Relaxed structures from a DFT study of the reaction Ta(NtBu)(NEt2)3 → Ta(NtBu)(NEt2)2* + NEt2* (dissociative adsorption) on bare α-Al2O3(0001)

They can include metastable forms, forms that only their symmetry keeps from distorting, and reference structures, such as a clean host or a free molecule. Many lattices were held, and may come from another functional. Learned potentials proposed many of the starting structures, and made any amorphous part.

A slab (56 Al, 16 C, 39 H, 4 N, 84 O and 1 Ta atoms), relaxed in r2SCAN+rVV10 with the first 35 atoms held:
200
Lattice="12.5758 0 0 -6.2879 10.891 0 0 0 27.5" pbc="T T F"
Al 0.001 0 6
Al 8.085 1.556 6
Al 3.594 3.112 6
Al -0.897 4.668 6
Al 7.187 6.224 6
Al 2.696 7.78 6
Al -1.796 9.335 6
O 11.002 0.59 6.137
O 1.299 1.069 6.137
O 3.871 1.453 6.137
O 6.511 2.146 6.137
O 9.383 2.625 6.137
O -0.621 3.009 6.137
O 2.019 3.702 6.137
O 4.892 4.181 6.137
O 7.464 4.565 6.137
O -2.472 5.258 6.137
O 0.401 5.737 6.137
O 2.972 6.121 6.137
O 5.612 6.814 6.137
O -4.091 7.293 6.137
O -1.519 7.677 6.137
O 1.121 8.369 6.137
O 3.994 8.848 6.137
O 6.565 9.233 6.137
O -3.37 9.925 6.137
O -0.498 10.404 6.137
O 2.074 10.788 6.137
Al 5.39 1.038 7.002
Al 0.899 2.594 7.002
Al 8.984 4.149 7.002
Al 4.492 5.705 7.002
Al 0.001 7.261 7.002
Al -4.49 8.817 7.002
Al 3.594 10.373 7.002
Al 2.695 0.519 7.281
Al 10.777 2.073 7.284
Al 6.292 3.631 7.285
Al 1.798 5.188 7.278
Al -2.697 6.741 7.282
Al 5.39 8.299 7.283
Al 0.9 9.854 7.283
O 4.277 0.062 8.287
O 6.791 0.557 8.289
O 9.593 0.929 8.284
O -0.209 1.62 8.275
O 2.307 2.115 8.283
O 5.102 2.487 8.284
O 7.872 3.166 8.296
O 10.381 3.667 8.281
O 0.616 4.048 8.272
O 3.38 4.73 8.275
O 5.889 5.228 8.273
O 8.696 5.6 8.275
O -1.11 6.294 8.271
O 1.403 6.788 8.275
O 4.204 7.152 8.268
O 6.97 7.84 8.281
O -3.093 8.34 8.282
O -0.293 8.719 8.285
O 2.474 9.406 8.281
O 4.995 9.9 8.283
O -4.777 10.268 8.278
Al 0.002 0.005 9.17
Al 8.09 1.545 9.195
Al 3.597 3.121 9.181
Al -0.899 4.676 9.157
Al 7.186 6.213 9.174
Al 2.7 7.785 9.162
Al -1.806 9.332 9.185
Al 5.392 1.038 9.561
Al 0.911 2.595 9.572
Al 8.983 4.143 9.613
Al 4.494 5.706 9.565
Al -0.001 7.268 9.571
Al -4.502 8.812 9.573
Al 3.594 10.37 9.613
O -0.599 3.23 10.439
O 7.457 4.778 10.444
O -2.281 5.153 10.444
O 3.806 8.727 10.432
O 8.394 0.129 10.522
O 11.165 0.509 10.478
O 1.104 0.976 10.472
O 3.894 1.649 10.5
O 6.67 2.013 10.496
O 9.215 2.484 10.498
O 2.202 3.585 10.463
O 4.704 4.094 10.478
O 0.214 5.655 10.463
O 2.989 6.319 10.472
O 5.771 6.697 10.481
O 8.293 7.201 10.477
O -1.507 7.887 10.486
O 1.285 8.261 10.463
O 6.568 9.445 10.469
O -3.212 9.803 10.481
O -0.685 10.335 10.508
Al 10.821 2.124 11.402
Al 2.667 0.514 11.481
Al 6.316 3.631 11.477
Al 1.79 5.186 11.454
Al -2.711 6.714 11.479
Al 5.367 8.314 11.467
Al 0.92 9.861 11.492
Al 12.528 0.002 11.747
Al -0.922 4.671 11.727
Al 2.694 7.8 11.722
Al 8.119 1.549 11.809
Al 3.588 3.117 11.764
Al 7.199 6.205 11.751
Al -1.808 9.324 11.771
Al 5.372 1.033 12.531
O 6.961 0.451 12.649
O -0.43 1.539 12.608
O 2.453 2.007 12.62
O 5.115 2.704 12.616
O 7.716 3.096 12.573
O -2.034 3.539 12.562
O 0.607 4.253 12.575
O 3.176 4.638 12.617
O 6.06 5.114 12.608
Al 4.482 5.712 12.63
O 8.715 5.762 12.586
O -1.303 6.182 12.62
O 1.576 6.673 12.588
O 4.198 7.379 12.62
O 6.77 7.74 12.613
O -2.931 8.212 12.625
O -0.279 8.923 12.629
O 2.303 9.316 12.564
O 5.109 9.8 12.566
O -4.808 10.479 12.621
O -2.226 10.852 12.616
Al -0.002 7.259 12.684
Al -4.508 8.815 12.692
Al 0.882 2.6 12.797
O 9.525 1.139 13.018
Al 9 4.135 13.09
Al 3.58 10.267 13.194
H 2.504 7.687 14.541
H 7.364 5.147 14.605
H 0.238 3.562 14.718
H 0.866 0.78 14.771
H 6.939 3.496 14.898
H -1.673 4.755 14.922
N 9.011 3.865 14.99
H 1.462 9.976 15.013
N 3.537 10.259 15.079
Ta 9.652 1.675 15.176
H -2.98 5.889 15.173
H 4.783 8.559 15.221
H 5.613 10.087 15.154
C 7.593 4.292 15.256
H 6.923 1.246 15.372
C -2.603 4.9 15.478
C 2.286 8.073 15.536
C 2.311 9.595 15.592
C 4.755 9.589 15.602
C 0.966 0.965 15.845
C 0.565 3.419 15.754
H 1.657 3.473 15.798
H 1.28 7.735 15.816
N 11.25 1.895 15.902
H 2.009 1.229 16.046
H 2.983 7.618 16.246
C 0.048 2.096 16.333
H 0.159 4.28 16.288
H 0.75 0.032 16.367
C 7.038 1.373 16.463
H 2.166 9.906 16.63
H 6.576 2.34 16.693
C 7.204 4.713 16.666
H 6.111 4.764 16.715
N 8.481 1.443 16.757
H 5.16 0.44 16.853
H 7.581 5.708 16.911
H 0.203 10.178 16.925
C -2.29 4.906 16.969
C 4.878 9.577 17.115
C 6.199 0.308 17.167
H -1.419 5.544 17.152
H -2.053 3.897 17.31
H 7.549 4.017 17.428
H 5.805 9.073 17.409
H 4.9 10.594 17.51
H 9.472 5.292 17.578
H 4.052 9.047 17.595
C 0.132 2.158 17.866
C 8.85 1.242 18.154
H 9.939 1.258 18.205
H 1.164 2.359 18.168
H 6.229 0.426 18.253
H -0.171 1.21 18.314
H -0.5 2.954 18.266
H 8.535 0.236 18.473
H 8.733 3.251 18.975
C 8.296 2.264 19.142
H 7.209 2.357 19.081
H 8.546 1.954 20.16

A slab (56 Al, 16 C, 39 H, 4 N, 84 O and 1 Ta atoms), relaxed in r2SCAN+rVV10 with the first 35 atoms held:
200
Lattice="12.5758 0 0 -6.2879 10.891 0 0 0 27.5" pbc="T T F"
Al 0.001 0 6
Al 8.085 1.556 6
Al 3.594 3.112 6
Al -0.897 4.668 6
Al 7.187 6.224 6
Al 2.696 7.78 6
Al -1.796 9.335 6
O 11.002 0.59 6.137
O 1.299 1.069 6.137
O 3.871 1.453 6.137
O 6.511 2.146 6.137
O 9.383 2.625 6.137
O -0.621 3.009 6.137
O 2.019 3.702 6.137
O 4.892 4.181 6.137
O 7.464 4.565 6.137
O -2.472 5.258 6.137
O 0.401 5.737 6.137
O 2.972 6.121 6.137
O 5.612 6.814 6.137
O -4.091 7.293 6.137
O -1.519 7.677 6.137
O 1.121 8.369 6.137
O 3.994 8.848 6.137
O 6.565 9.233 6.137
O -3.37 9.925 6.137
O -0.498 10.404 6.137
O 2.074 10.788 6.137
Al 5.39 1.038 7.002
Al 0.899 2.594 7.002
Al 8.984 4.149 7.002
Al 4.492 5.705 7.002
Al 0.001 7.261 7.002
Al -4.49 8.817 7.002
Al 3.594 10.373 7.002
Al 2.697 0.52 7.28
Al 10.777 2.072 7.283
Al 6.29 3.63 7.286
Al 1.799 5.186 7.279
Al -2.696 6.744 7.279
Al 5.389 8.3 7.279
Al 0.901 9.854 7.283
O 4.278 0.069 8.283
O 6.79 0.559 8.29
O 9.592 0.932 8.284
O -0.211 1.627 8.277
O 2.303 2.118 8.281
O 5.109 2.489 8.289
O 7.879 3.166 8.3
O 10.38 3.666 8.291
O 0.611 4.047 8.283
O 3.381 4.725 8.279
O 5.893 5.224 8.275
O 8.7 5.597 8.279
O -1.117 6.289 8.279
O 1.398 6.782 8.276
O 4.204 7.147 8.266
O 6.97 7.844 8.267
O -3.087 8.346 8.277
O -0.291 8.713 8.278
O 2.473 9.402 8.279
O 4.994 9.899 8.276
O -4.776 10.273 8.273
Al 0 0.006 9.164
Al 8.088 1.539 9.191
Al 3.597 3.113 9.18
Al -0.901 4.675 9.169
Al 7.187 6.223 9.156
Al 2.7 7.778 9.163
Al -1.795 9.344 9.174
Al 5.399 1.044 9.59
Al 0.908 2.597 9.58
Al 8.978 4.136 9.606
Al 4.488 5.702 9.574
Al 0.002 7.263 9.567
Al -4.497 8.828 9.563
Al 3.593 10.361 9.614
O 8.292 7.213 10.438
O 3.8 8.72 10.423
O 8.392 0.127 10.506
O 11.174 0.503 10.452
O 1.106 0.981 10.468
O 3.885 1.666 10.487
O 6.703 2.035 10.496
O 9.225 2.485 10.523
O -0.618 3.23 10.469
O 2.196 3.589 10.474
O 4.711 4.089 10.489
O 7.466 4.768 10.465
O -2.299 5.126 10.483
O 0.202 5.644 10.473
O 2.976 6.314 10.461
O 5.78 6.7 10.46
O -1.504 7.885 10.478
O 1.28 8.255 10.465
O 6.572 9.45 10.452
O -3.202 9.818 10.473
O -0.681 10.316 10.484
Al 10.825 2.076 11.384
Al -2.71 6.756 11.438
Al 2.674 0.527 11.468
Al 6.322 3.62 11.479
Al 1.789 5.181 11.459
Al 5.358 8.327 11.453
Al 0.928 9.859 11.491
Al 7.163 6.244 11.711
Al 2.689 7.797 11.728
Al 6.242 10.887 11.74
Al 8.137 1.521 11.799
Al 3.599 3.113 11.761
Al -0.933 4.65 11.754
Al -1.797 9.351 11.754
O 8.687 5.884 12.544
O 5.114 9.799 12.535
O 6.962 0.456 12.625
O -0.426 1.547 12.584
O 2.465 2.01 12.625
O 5.132 2.7 12.637
O 0.59 4.24 12.609
O 3.184 4.634 12.627
O 6.08 5.112 12.615
O -1.32 6.18 12.605
O 1.562 6.663 12.579
O 4.206 7.361 12.588
O 6.765 7.761 12.588
O -2.923 8.243 12.606
O -0.284 8.929 12.627
O 2.299 9.312 12.572
O -4.798 10.49 12.609
O -2.218 10.868 12.62
O 7.773 3.073 12.658
O 10.484 3.489 12.674
Al 4.493 5.703 12.708
Al -0.014 7.26 12.66
Al -4.507 8.827 12.701
Al 5.38 1.031 12.758
Al 0.891 2.589 12.833
O 9.585 1.018 12.979
Al 8.952 4.296 13.016
Al 3.624 10.093 13.372
H 2.549 6.977 14.607
H 0.951 0.848 14.685
H 6.959 2.134 14.732
Ta 9.775 2.206 14.678
H 7.046 4.141 14.826
H -1.464 4.928 14.784
H 0.963 3.55 14.894
N 9.135 4.263 14.936
H -2.644 6.215 14.924
H 5.888 9.386 14.901
H 0.261 10.536 14.855
H 7.669 5.76 14.975
H 5.173 7.809 15.042
N 3.825 9.455 15.08
C -2.369 5.227 15.319
H 5.16 0.618 15.408
C 7.783 4.738 15.366
C 5.098 8.843 15.429
H 1.779 9.256 15.358
C 6.203 0.336 15.625
N 11.298 2.132 15.585
C 2.602 7.302 15.646
C 7.056 1.601 15.686
C 0.827 0.879 15.772
C 2.701 8.826 15.762
N 8.49 1.421 15.946
C 0.796 3.364 15.965
H 3.446 6.798 16.13
H -5.953 10.843 16.059
H 1.823 0.901 16.224
C 0.007 2.08 16.247
H 1.693 6.955 16.154
H 0.27 4.246 16.334
H 6.631 2.27 16.448
H 1.779 3.318 16.44
H -0.118 10.696 16.58
C -2.059 5.321 16.804
H 2.703 9.067 16.837
C 7.449 4.73 16.853
H -1.127 5.879 16.939
C 5.405 8.808 16.925
H 6.362 4.667 16.971
H 9.785 0.342 17.138
H 6.423 8.442 17.098
C 8.798 0.796 17.235
H -1.925 4.325 17.233
H 7.897 3.876 17.357
H 7.774 5.637 17.362
H -2.83 5.842 17.368
H 5.32 9.802 17.376
H 1.809 10.864 17.406
H 4.723 8.146 17.467
C -0.199 1.964 17.764
H 11.784 1.078 18.002
H -0.715 2.841 18.16
H 0.768 1.877 18.269
H 9.447 2.57 18.298
C 8.758 1.734 18.433
H 7.755 2.132 18.613
H 9.059 1.188 19.332

A slab (56 Al, 16 C, 39 H, 4 N, 84 O and 1 Ta atoms), relaxed in r2SCAN+rVV10 with the first 35 atoms held:
200
Lattice="12.5758 0 0 -6.2879 10.891 0 0 0 27.5" pbc="T T F"
Al 0.001 0 6
Al 8.085 1.556 6
Al 3.594 3.112 6
Al -0.897 4.668 6
Al 7.187 6.224 6
Al 2.696 7.78 6
Al -1.796 9.335 6
O 11.002 0.59 6.137
O 1.299 1.069 6.137
O 3.871 1.453 6.137
O 6.511 2.146 6.137
O 9.383 2.625 6.137
O -0.621 3.009 6.137
O 2.019 3.702 6.137
O 4.892 4.181 6.137
O 7.464 4.565 6.137
O -2.472 5.258 6.137
O 0.401 5.737 6.137
O 2.972 6.121 6.137
O 5.612 6.814 6.137
O -4.091 7.293 6.137
O -1.519 7.677 6.137
O 1.121 8.369 6.137
O 3.994 8.848 6.137
O 6.565 9.233 6.137
O -3.37 9.925 6.137
O -0.498 10.404 6.137
O 2.074 10.789 6.137
Al 5.391 1.038 7.002
Al 0.899 2.594 7.002
Al 8.984 4.149 7.002
Al 4.492 5.705 7.002
Al 0.001 7.261 7.002
Al -4.491 8.817 7.002
Al 3.594 10.373 7.002
Al 2.694 0.52 7.284
Al 10.783 2.071 7.284
Al 6.287 3.631 7.279
Al 1.798 5.185 7.281
Al -2.694 6.744 7.279
Al 5.39 8.301 7.284
Al 0.901 9.853 7.281
O 4.277 0.061 8.28
O 6.783 0.561 8.272
O 9.6 0.94 8.287
O -0.209 1.619 8.283
O 2.298 2.108 8.284
O 5.101 2.49 8.279
O 7.868 3.174 8.279
O 10.38 3.675 8.279
O 0.61 4.042 8.281
O 3.387 4.731 8.27
O 5.9 5.227 8.282
O 8.695 5.6 8.282
O -1.119 6.283 8.281
O 1.402 6.782 8.275
O 4.209 7.152 8.271
O 6.973 7.845 8.28
O -3.09 8.339 8.282
O -0.291 8.709 8.28
O 2.48 9.401 8.273
O 4.996 9.905 8.288
O -4.774 10.271 8.286
Al 0.008 0.005 9.187
Al 8.075 1.548 9.168
Al 3.59 3.114 9.171
Al -0.896 4.66 9.168
Al 7.186 6.231 9.178
Al 2.703 7.784 9.165
Al -1.798 9.335 9.178
Al 5.385 1.035 9.574
Al 0.903 2.59 9.613
Al 8.975 4.153 9.554
Al 4.496 5.703 9.569
Al 0.003 7.257 9.567
Al -4.492 8.822 9.584
Al 3.602 10.377 9.611
O 8.36 0.123 10.441
O 2.221 3.597 10.435
O 3.815 8.737 10.44
O 11.208 0.511 10.495
O 1.088 0.979 10.519
O 3.885 1.653 10.478
O 6.675 2.027 10.476
O 9.187 2.554 10.475
O -0.632 3.189 10.475
O 4.713 4.093 10.481
O 7.488 4.764 10.487
O -2.316 5.119 10.499
O 0.205 5.633 10.454
O 2.994 6.319 10.469
O 5.787 6.695 10.476
O 8.303 7.198 10.475
O -1.501 7.874 10.483
O 1.293 8.25 10.458
O 6.578 9.447 10.473
O -3.195 9.81 10.483
O -0.682 10.311 10.479
Al 10.74 2.068 11.425
Al 1.798 5.164 11.441
Al 2.679 0.53 11.49
Al 6.285 3.619 11.479
Al -2.689 6.737 11.48
Al 5.38 8.327 11.468
Al 0.926 9.852 11.457
Al 8.098 1.528 11.749
Al 3.573 3.102 11.747
Al -0.873 4.632 11.745
Al 2.708 7.797 11.737
Al -0.002 0.009 11.787
Al 7.185 6.227 11.754
Al -1.792 9.338 11.756
O 0.645 4.205 12.535
O 6.971 0.44 12.616
O 9.64 1.115 12.565
O 2.453 2.003 12.592
O 5.104 2.698 12.618
O 7.694 3.06 12.611
O -1.997 3.519 12.628
Al 8.994 4.142 12.575
O 3.186 4.628 12.62
O 6.073 5.11 12.616
O 8.71 5.809 12.615
O -1.286 6.16 12.617
O 1.582 6.666 12.58
O 4.218 7.368 12.612
O 6.782 7.751 12.606
O -2.9 8.217 12.627
O -0.265 8.917 12.611
O 2.32 9.325 12.561
O 5.148 9.797 12.593
O -4.762 10.459 12.631
O -2.199 10.856 12.63
Al 5.392 1.037 12.693
Al 4.492 5.701 12.664
Al 0.003 7.251 12.687
Al -4.48 8.8 12.761
O -0.345 1.446 12.981
Al 3.587 10.364 13.094
Al 0.982 2.655 13.185
H 1.7 5.361 14.488
H 1.052 9.768 14.51
H -3.495 10.317 14.844
H 8.518 1.093 14.913
H -0.58 4.269 14.908
H 7.008 8.398 14.852
N 3.746 10.539 14.972
Ta 11.876 1.055 15.128
N 0.855 2.753 15.064
H 10.02 3.112 15.125
H 3.162 8.508 15.149
H 4.882 8.789 15.06
H 2.565 1.585 15.274
H 2.88 3.299 15.322
C 8.758 0.208 15.511
C 0.299 4.05 15.524
C 1.237 5.249 15.467
C 3.965 9.167 15.511
C 1.255 10.174 15.5
C 2.187 2.522 15.677
H 0.651 6.155 15.672
H 0.383 10.764 15.803
C 7.246 8.412 15.922
C -3.519 10.113 15.919
N -5.897 10.799 15.922
H 8.063 7.709 16.108
H -2.873 9.255 16.125
C 9.952 2.988 16.22
H 2.02 5.203 16.23
H 1.348 9.351 16.214
H 3.191 0.085 16.437
H 8.961 2.556 16.398
H 6.355 8.039 16.429
C -4.944 9.813 16.415
H 8.933 0.544 16.537
H 9.058 4.899 16.535
N 10.984 2.01 16.619
H -0.05 3.921 16.552
H -1.761 4.977 16.648
C 9.947 4.365 16.885
C 4.026 9.091 17.028
C 2.185 2.498 17.195
H 4.275 8.073 17.343
H 4.785 9.771 17.419
H 3.068 9.345 17.489
H 1.465 1.767 17.566
H 3.177 2.227 17.568
H 1.931 3.471 17.623
H 9.87 4.284 17.971
C -4.935 9.795 17.951
C 11.208 1.905 18.058
H -0.594 1.15 18.211
H -4.232 9.033 18.302
H 6.654 9.555 18.35
H -0.959 2.855 18.438
H -4.616 10.758 18.354
H 9.609 0.54 18.609
H 9.156 2.245 18.737
C 9.974 1.534 18.875
H 10.229 1.527 19.939

A slab (56 Al, 16 C, 39 H, 4 N, 84 O and 1 Ta atoms), relaxed in r2SCAN+rVV10 with the first 35 atoms held:
200
Lattice="12.5758 0 0 -6.2879 10.891 0 0 0 27.5" pbc="T T F"
Al 0.001 0 6
Al 8.085 1.556 6
Al 3.594 3.112 6
Al -0.897 4.668 6
Al 7.187 6.224 6
Al 2.696 7.78 6
Al -1.796 9.335 6
O 11.002 0.59 6.137
O 1.299 1.069 6.137
O 3.871 1.453 6.137
O 6.511 2.146 6.137
O 9.383 2.625 6.137
O -0.621 3.009 6.137
O 2.019 3.702 6.137
O 4.892 4.181 6.137
O 7.464 4.565 6.137
O -2.472 5.258 6.137
O 0.401 5.737 6.137
O 2.972 6.121 6.137
O 5.612 6.814 6.137
O -4.091 7.293 6.137
O -1.519 7.677 6.137
O 1.121 8.369 6.137
O 3.994 8.848 6.137
O 6.565 9.233 6.137
O -3.37 9.925 6.137
O -0.498 10.404 6.137
O 2.074 10.789 6.137
Al 5.391 1.038 7.002
Al 0.899 2.594 7.002
Al 8.984 4.149 7.002
Al 4.492 5.705 7.002
Al 0.001 7.261 7.002
Al -4.491 8.817 7.002
Al 3.594 10.373 7.002
Al 2.693 0.519 7.279
Al 10.778 2.074 7.284
Al 6.293 3.632 7.284
Al 1.798 5.188 7.278
Al -2.697 6.741 7.282
Al 5.39 8.299 7.282
Al 0.901 9.852 7.283
O 4.278 0.059 8.285
O 6.793 0.558 8.289
O 9.593 0.929 8.283
O -0.207 1.622 8.272
O 2.314 2.114 8.286
O 5.101 2.487 8.281
O 7.87 3.161 8.303
O 10.379 3.667 8.282
O 0.619 4.05 8.271
O 3.381 4.734 8.272
O 5.888 5.227 8.272
O 8.694 5.598 8.274
O -1.109 6.296 8.273
O 1.401 6.79 8.277
O 4.204 7.153 8.269
O 6.968 7.839 8.281
O -3.094 8.338 8.282
O -0.295 8.724 8.291
O 2.474 9.405 8.282
O 4.997 9.898 8.282
O -4.778 10.265 8.275
Al 0.005 0.007 9.167
Al 8.097 1.539 9.207
Al 3.6 3.133 9.183
Al -0.898 4.678 9.159
Al 7.184 6.211 9.173
Al 2.7 7.783 9.165
Al -1.815 9.329 9.193
Al 5.394 1.038 9.523
Al 0.92 2.594 9.579
Al 8.98 4.145 9.616
Al 4.491 5.71 9.569
Al 0 7.27 9.574
Al -4.508 8.809 9.573
Al 3.597 10.366 9.613
O -0.595 3.242 10.425
O 7.452 4.773 10.446
O -2.28 5.154 10.442
O 3.806 8.725 10.437
O 8.408 0.13 10.524
O 11.163 0.509 10.468
O 1.102 0.965 10.459
O 3.922 1.634 10.51
O 6.647 2.002 10.509
O 9.21 2.48 10.506
O 2.213 3.59 10.455
O 4.702 4.1 10.476
O 0.215 5.658 10.475
O 2.985 6.32 10.476
O 5.77 6.696 10.483
O 8.29 7.199 10.473
O -1.506 7.893 10.491
O 1.285 8.264 10.47
O 6.565 9.442 10.477
O -3.222 9.796 10.482
O -0.69 10.358 10.52
Al 10.842 2.142 11.364
Al 2.655 0.513 11.489
Al 6.31 3.633 11.494
Al 1.786 5.176 11.466
Al -2.714 6.712 11.48
Al 5.363 8.313 11.473
Al 0.931 9.86 11.503
Al 12.518 0.005 11.744
Al -0.922 4.667 11.741
Al 7.196 6.204 11.745
Al 2.695 7.795 11.728
Al 8.133 1.542 11.842
Al 3.582 3.121 11.771
Al -1.815 9.323 11.791
Al 5.369 1.034 12.277
O 6.943 0.443 12.599
O -0.453 1.545 12.577
O 2.432 2.012 12.578
O 5.114 2.695 12.596
O 7.714 3.096 12.59
O 10.526 3.533 12.552
O 0.602 4.233 12.593
O 3.175 4.639 12.63
O 6.066 5.115 12.622
O 8.712 5.762 12.576
O -1.308 6.18 12.627
O 1.577 6.667 12.595
O 4.2 7.374 12.627
O 6.769 7.74 12.611
O -2.939 8.21 12.632
O -0.278 8.917 12.63
O 2.313 9.311 12.578
O 5.104 9.804 12.578
O -4.823 10.488 12.639
O -2.226 10.864 12.596
Al 4.485 5.708 12.651
Al -0.003 7.253 12.675
Al -4.514 8.823 12.684
Al 0.866 2.58 12.895
O 9.493 1.127 13.113
Al 8.993 4.143 13.108
Al 3.582 10.258 13.237
H 7.349 6.139 14.517
H 2.512 7.708 14.532
H 0.972 1.299 14.607
H 7.126 1.662 14.681
H 0.884 3.171 14.749
H 6.978 3.702 14.991
N 9.067 3.902 14.996
H 1.471 9.98 14.958
H -1.516 4.542 15.138
H -2.673 5.853 15.068
N 3.537 10.255 15.132
H 6.204 0.285 15.233
Ta 9.706 1.669 15.222
C 1.079 2.192 15.238
H 4.818 8.574 15.27
H 5.598 1.926 15.45
H 5.605 10.131 15.368
C 6.493 1.301 15.501
C -2.49 4.866 15.516
C 7.322 5.729 15.525
C 2.243 8.079 15.519
H 2.123 2.234 15.556
C 7.724 4.255 15.564
C 2.276 9.601 15.592
H 1.219 7.748 15.731
C 4.725 9.578 15.709
N 11.319 1.929 15.933
H 6.289 5.801 15.883
H 7.934 6.364 16.169
H 2.893 7.6 16.256
C 0.101 2.113 16.416
H 7.682 3.905 16.601
H -0.002 4.282 16.627
H 2.068 9.92 16.62
H 0.566 0.01 16.789
C 7.144 1.382 16.88
N 8.604 1.544 16.873
C -2.468 4.996 17.03
C 0.26 3.408 17.223
C 4.707 9.473 17.225
C 0.554 0.961 17.319
H -1.656 5.662 17.337
H 6.879 0.483 17.449
H 6.722 2.225 17.45
H 9.18 5.417 17.419
H 1.305 3.508 17.531
H -2.312 4.028 17.504
H 3.912 8.814 17.577
H 5.655 9.065 17.587
H 1.567 1.164 17.678
H 4.56 10.453 17.68
H -0.36 3.394 18.121
H -0.1 0.871 18.188
C 9.095 1.743 18.241
H 10.183 1.809 18.195
H 8.727 2.717 18.607
H 2.629 10.558 18.878
C 8.688 0.668 19.248
H 7.625 0.709 19.494
H 9.244 0.821 20.177

A slab (56 Al, 16 C, 39 H, 4 N, 84 O and 1 Ta atoms), relaxed in r2SCAN+rVV10 with the first 35 atoms held:
200
Lattice="12.5758 0 0 -6.2879 10.891 0 0 0 27.5" pbc="T T F"
Al 0.001 0 6
Al 8.085 1.556 6
Al 3.594 3.112 6
Al -0.897 4.668 6
Al 7.187 6.224 6
Al 2.696 7.78 6
Al -1.796 9.335 6
O 11.002 0.59 6.137
O 1.299 1.069 6.137
O 3.871 1.453 6.137
O 6.511 2.146 6.137
O 9.383 2.625 6.137
O -0.621 3.009 6.137
O 2.019 3.702 6.137
O 4.892 4.181 6.137
O 7.464 4.565 6.137
O -2.472 5.258 6.137
O 0.401 5.737 6.137
O 2.972 6.121 6.137
O 5.612 6.814 6.137
O -4.091 7.293 6.137
O -1.519 7.677 6.137
O 1.121 8.369 6.137
O 3.994 8.848 6.137
O 6.565 9.233 6.137
O -3.37 9.925 6.137
O -0.498 10.404 6.137
O 2.074 10.789 6.137
Al 5.391 1.038 7.002
Al 0.899 2.594 7.002
Al 8.984 4.149 7.002
Al 4.492 5.705 7.002
Al 0.001 7.261 7.002
Al -4.491 8.817 7.002
Al 3.594 10.373 7.002
Al 2.693 0.519 7.28
Al 10.778 2.073 7.284
Al 6.293 3.632 7.285
Al 1.798 5.187 7.277
Al -2.698 6.741 7.281
Al 5.39 8.299 7.283
Al 0.901 9.853 7.283
O 4.278 0.061 8.287
O 6.791 0.559 8.291
O 9.593 0.928 8.284
O -0.207 1.621 8.273
O 2.315 2.114 8.289
O 5.1 2.487 8.286
O 7.868 3.16 8.304
O 10.378 3.665 8.279
O 0.62 4.049 8.269
O 3.381 4.733 8.273
O 5.888 5.227 8.272
O 8.693 5.598 8.274
O -1.109 6.296 8.27
O 1.402 6.79 8.274
O 4.204 7.153 8.268
O 6.968 7.839 8.281
O -3.094 8.338 8.28
O -0.296 8.725 8.289
O 2.474 9.406 8.282
O 4.996 9.899 8.282
O -4.778 10.266 8.275
Al 0.005 0.006 9.169
Al 8.096 1.539 9.206
Al 3.599 3.134 9.189
Al -0.897 4.675 9.152
Al 7.184 6.211 9.175
Al 2.7 7.784 9.162
Al -1.816 9.329 9.19
Al 5.391 1.04 9.529
Al 0.921 2.592 9.582
Al 8.978 4.143 9.614
Al 4.492 5.709 9.569
Al 0.001 7.269 9.57
Al -4.507 8.811 9.573
Al 3.596 10.367 9.613
O -0.596 3.239 10.421
O 7.451 4.772 10.448
O -2.28 5.153 10.433
O 3.807 8.725 10.432
O 8.402 0.131 10.525
O 11.163 0.509 10.471
O 1.103 0.966 10.465
O 3.918 1.635 10.522
O 6.646 2.001 10.517
O 9.21 2.48 10.505
O 2.214 3.586 10.46
O 4.702 4.101 10.482
O 0.217 5.654 10.466
O 2.985 6.319 10.471
O 5.771 6.696 10.484
O 8.29 7.199 10.469
O -1.506 7.895 10.484
O 1.283 8.264 10.465
O 6.566 9.443 10.476
O -3.219 9.799 10.482
O -0.688 10.361 10.526
Al 10.843 2.14 11.365
Al 2.652 0.515 11.5
Al 6.31 3.635 11.501
Al 1.787 5.174 11.463
Al -2.714 6.712 11.459
Al 5.366 8.314 11.47
Al 0.928 9.861 11.504
Al 12.521 0.007 11.749
Al -0.917 4.665 11.726
Al 2.695 7.793 11.72
Al 8.125 1.543 11.838
Al 3.576 3.118 11.785
Al 7.196 6.205 11.753
Al -1.816 9.326 11.787
Al 5.368 1.034 12.296
O -2.041 3.534 12.544
O 6.944 0.447 12.625
O -0.449 1.545 12.587
O 2.423 2.015 12.609
O 5.112 2.696 12.606
O 7.718 3.096 12.592
O 0.602 4.237 12.589
O 3.174 4.642 12.631
O 6.068 5.117 12.629
Al 4.487 5.708 12.645
O 8.717 5.762 12.567
O -1.304 6.181 12.602
O 1.576 6.667 12.586
O 4.2 7.374 12.618
O 6.77 7.74 12.614
O -2.939 8.207 12.622
O -0.28 8.917 12.628
O 2.312 9.31 12.564
O 5.108 9.801 12.576
O -4.821 10.485 12.641
O -2.228 10.862 12.602
Al -0.001 7.254 12.669
Al -4.514 8.821 12.692
Al 0.858 2.589 12.928
O 9.49 1.12 13.096
Al 9.004 4.143 13.094
Al 3.584 10.25 13.227
H -2.674 6.581 14.434
H 2.679 7.584 14.496
H 0.893 1.512 14.781
H 0.436 3.317 14.808
H 7.506 5.344 14.887
H 1.456 9.781 14.853
H 6.905 1.323 14.954
H 6.96 3.701 15.034
N 9.053 3.894 14.979
H -1.515 4.444 15.104
N 3.49 10.215 15.11
Ta 9.547 1.645 15.196
H 4.865 8.618 15.304
C 0.819 2.442 15.367
C 7.71 4.399 15.412
H 5.552 10.222 15.408
C -2.594 6.253 15.468
C 2.351 7.947 15.467
C 2.266 9.468 15.519
C -2.451 4.738 15.589
H 1.825 2.697 15.71
H 1.348 7.541 15.651
C 4.698 9.619 15.727
H -1.693 6.709 15.897
C 6.859 1.136 16.043
N 11.094 1.91 16.045
H -3.446 6.648 16.023
H 6.639 0.067 16.131
H 4.771 1.548 16.093
H 3.008 7.529 16.234
C -0.148 2.19 16.541
H 5.732 2.965 16.512
H 1.994 9.769 16.534
N 8.192 1.423 16.611
C 5.666 1.886 16.625
H -2.366 4.466 16.645
H 0.49 0.111 16.776
H -0.292 4.351 16.913
C 7.541 4.643 16.904
H 6.509 4.947 17.104
C 4.635 9.528 17.243
H 8.186 5.444 17.269
C 0.428 1.027 17.36
C -0.131 3.424 17.461
H 7.753 3.753 17.49
H 3.878 8.815 17.573
H 5.595 9.192 17.646
H 1.438 1.289 17.688
H 5.529 1.657 17.686
H 4.402 10.501 17.68
H 0.839 3.49 17.962
C 8.282 1.39 18.068
H -0.18 0.842 18.247
H -0.908 3.33 18.225
H 9.317 1.624 18.332
H 0.55 10.688 18.446
H 7.662 2.196 18.488
H 2.236 10.156 18.515
C 7.849 0.09 18.741
H 7.846 0.235 19.825
